DFT results

With MACE-MPA-0 (machine-learned potential), we obtain for Fe2CoPd in P4/mmm, #123 an elastic constant C44 of 110.5 GPa, a Poisson's ratio (Hill average) of 0.315, a longitudinal speed of sound in a polycrystal of 5.545 km/s, a transverse speed of sound in a polycrystal of 2.882 km/s and an elastic Debye temperature of 409.7 K.